First-principles data

1. pristine Cu(111), surface Cu atom (bonded to 9 Cu, and to Cl of the adsorbate; level with the adsorbate-free surface's top heavy atom; one of 6 alike) beside the adsorbed product of the step MoOCl4 → MoOCl3* + Cl*, coverage 1.14 per nm²: r2SCAN on r2SCAN+rVV10 geometries (remark: may be in another magnetic state; the product may have lower forms) atoms-in-molecules (AIM) charge on Cu in the ground state 0.13 e, Bader charge on core-ionised Cu, counting the hole's positive charge 0.63 e, full span of initial-state Cu 2p3/2 XPS shifts within the set of like atoms (highest − lowest) 0.28 eV